First-principles data

| Formula | Space group | System | Method | Remark | E_surf [J/m2] |
|---|---|---|---|---|---|
| La2Ni2Ag | P4/mbm | (101) surface, 8.5 Å film | SevenNet-0 (machine-learned potential) | - | 0.86 |
| LaCu2InO4 | P-3m1 | (11-20) face, 5.4 Å film | HSE12s+SOC | doubtful: it includes the strain energy of another functional's geometry | 0.72 |